Computed values

amorphous SiO2 with 4.1 OH per nm², reaction O-H* + Ru(dmpd)2 → O-Ru(dmpd)* + Hdmpd (Ru(dmpd)2 = bis(2,4-dimethylpentadienyl)ruthenium) at a full inhibitor layer of (dimethylamino)trimethylsilane (bound by SiMe3(NMe2) + H* → SiC3H9* + C2H7N; 2.8 per nm²), 1.45 nm² cell, gas at 10 Pa by transition-state theory on optB88-vdW//r²SCAN+rVV10 (remark: not checked against measurements; from a constrained structure, not a true saddle; one patch of a glass that a learned potential made; the slab has a lower form; with estimated vibrations) → Arrhenius parameter Ea for the rate constant from the adsorbed state at 250 °C 3.22 eV, log10(k/s⁻¹) from the adsorbed state at 250 °C -17.5, log10 of the reaction probability at 250 °C -29.4
non-crystalline HfO2 with 6.7 surface OH groups per square nanometer, reaction O-H* + Hf(NMe2)4 → O-Hf(NMe2)3* + HNMe2 (Hf(NMe2)4 = tetrakis(dimethylamido)hafnium) at a full inhibitor layer of methanesulfonic acid (bound by MeSO3H + OH* → CH3SO3* + H2O; 4.2 per nm²), 1.19 nm² cell, gas at 10 Pa by transition-state theory on r²SCAN+rVV10 (remark: not checked against measurements; a surface atom is drawn up, over an unknown barrier; from a constrained structure, not a true saddle; one patch of a glass that a learned potential made; the top may be a constrained point on the way into the layer; with estimated vibrations) → Arrhenius parameter Ea for the rate constant from the adsorbed state at 250 °C 1.34 eV, log10 of the frequency factor for reaction of the adsorbed molecule in s⁻¹ at 250 °C 13.1, log10(k/s⁻¹) from the adsorbed state at 250 °C 0.2, log10 of the reaction probability at 250 °C -17.4
bare Cu(100), reaction H2 → H* + H*, 1.01 nm² cell, gas at 10 Pa by transition-state theory on optB88-vdW//r²SCAN+rVV10 (remark: r2SCAN+rVV10 missed its lab check on barriers) → Arrhenius parameter Ea for the rate constant from the adsorbed state at 250 °C 0.35 eV, log10(k/s⁻¹) from the adsorbed state at 250 °C 8.7, lg(k_rev/s⁻¹), T = 250 °C 5.6, log10 of the reaction probability at 250 °C -6.9
pristine W(110), reaction MoO2Cl2 → MoO2Cl* + Cl* at a full inhibitor layer of acetic acid (bound by AcOH → C2H3O2* + ½ H2; 7.4 per nm²), 1.48 nm² cell, gas at 10 Pa by transition-state theory on rev-vdW-DF2//r²SCAN+rVV10 (remark: not checked against measurements; from a constrained structure, not a true saddle; the adsorbed precursor is ionized, so this holds only at about one per cell; the inhibitors move aside, over an unknown barrier; with estimated vibrations) → Arrhenius parameter Ea for the rate constant from the adsorbed state at 400 °C 1.83 eV, log10(k/s⁻¹) from the adsorbed state at 400 °C -2.0, log10(r_fwd / s⁻¹) per site at 400 °C, reverse reaction neglected -10.0
amorphous Si3N4 with 4.3 NH2 and 4.3 NH per 100 Å² of surface, reaction N-H* + MoO2Cl2 → N-MoO2Cl* + HCl at a full inhibitor layer of 1,2,4-triazole (bound by triazole + NH2* → C2H2N3* + NH3; 3.4 per nm²), 1.16 nm² cell, gas at 10 Pa by transition-state theory on HSE06-D3(BJ)//r²SCAN+rVV10 (remark: not checked against measurements; its edge-sharing tetrahedra may be unusually reactive; one patch of a glass that a learned potential made; the slab has a lower form; with estimated vibrations) → Arrhenius parameter Ea for the rate constant from the adsorbed state at 400 °C 1.74 eV, log10(k/s⁻¹) from the adsorbed state at 400 °C 0.2, log10 of the reaction probability at 400 °C -7.6
non-crystalline Al2O3 with 7.2 surface OH groups per square nanometer, reaction [C5H7O2]* + Ru(EtCp)2 → EtCp* + [C5H7O2]Ru(EtCp)* (Ru(EtCp)2 = bis(ethylcyclopentadienyl)ruthenium) at a full inhibitor layer of acetylacetone (enol) (bound by Hacac + OH* → C5H7O2* + H2O; 3.6 per nm²), 1.11 nm² cell, gas at 10 Pa by transition-state theory on ωB97M-V//r²SCAN+rVV10 (remark: not checked against measurements; a surface atom is drawn up, over an unknown barrier; crowded by its periodic images; from a constrained structure, not a true saddle; one patch of a glass that a learned potential made; the slab has a lower form; with estimated vibrations) → Arrhenius parameter Ea for the rate constant from the adsorbed state at 250 °C 4.43 eV, log10(k/s⁻¹) from the adsorbed state at 250 °C -30.8
pristine Ru(0001), reaction HfCl4 → HfCl3* + Cl* at a full inhibitor layer of trimethylamine (bound by NMe3 → C3H8N* + ½ H2; 3.2 per nm²), 1.57 nm² cell, gas at 10 Pa by transition-state theory on optB88-vdW//r²SCAN+rVV10 (remark: not checked against measurements; from a constrained structure, not a true saddle; the inhibitors move aside, over an unknown barrier; the top may be a constrained point on the way into the layer; with estimated vibrations) → Arrhenius parameter Ea for the rate constant from the adsorbed state at 250 °C 0.21 eV, log10(k/s⁻¹) from the adsorbed state at 250 °C 10.1, lg(k_rev/s⁻¹), T = 250 °C -0.1, log10 of the reaction probability at 250 °C -1.9
Si(100)-(2×1) with two Cl per dimer, one on each dimer atom, reaction MoO2Cl2 → MoO2Cl2(Cl)* (in which the surface's Si-Cl bond parts, with what it took from the surface in brackets), 1.18 nm² cell, gas at 10 Pa by transition-state theory on HSE06-D3(BJ)//r²SCAN+rVV10 (remark: r2SCAN+rVV10 missed its lab check on sticking probabilities) → Arrhenius parameter Ea for the rate constant from the adsorbed state at 250 °C 0.51 eV, log10(k/s⁻¹) from the adsorbed state at 250 °C 6.0, lg(k_rev/s⁻¹), T = 250 °C 6.3, log10(r_fwd / s⁻¹) per site at 250 °C, reverse reaction neglected -3.2